Calculated properties

trigonal Al2Mg2Si6C7O3 in No. 164, (0001)-oriented surface by r2SCAN+rVV10 -> E_surf 3.07 J/m²
cubic RhRuY2 in No. 225, (211)-oriented surface by r²SCAN -> E_surf 1.74 J/m²
cubic Y3La5O12 in No. 199, (100)-oriented surface by r²SCAN (remark: perhaps lowered by a distortion) -> E_surf 1.44 J/m²
orthorhombic Be3PbO4 in No. 40, (011)-oriented surface by r²SCAN -> E_surf 0.97 J/m²